Crystal; Space group; Method; Mean E_vac for a set of vacancies [eV]
NdAuIn; P-62m; GGA-PBEsol; 1.42
MnFe4Ga; P3m1; r²SCAN; 0.88
Tm4Co2Cd3; P2/m; r²SCAN; 1.34
Co6Ga5Ge; Cmmm; r²SCAN; 0.34
BaAl5; P6/mmm; r²SCAN; 0.59
WPt2; Immm; r²SCAN; 1.89
Ta3Si4; I4/mmm; r²SCAN; 2.77
L12 FeNi3; Pm-3m; r²SCAN; 1.64